Simulation summary

Ca3Cu2Zn2As4 (P-3m1), Ca vacancy, site 2c at 0 0 0.27, in the growth that favours it most by r²SCAN with HSE06 band edges → formation energy with the Fermi level at midgap -0.22 eV